DFT results

[ωB97M-V/SMD//B3LYP-D4] AlN model cluster Al(OH)₂(H₂O)-NHAl(OH)₂(H₂O) at the first transition state of its aluminum–nitrogen bond cleavage by H₃PO₄ in aqueous medium, 3 further explicit waters, etchant at 1 mol/L, a path on which the metal first binds the new group; at this point: Al-O forms: Wiberg bond index of the forming Al–O bond = 0.17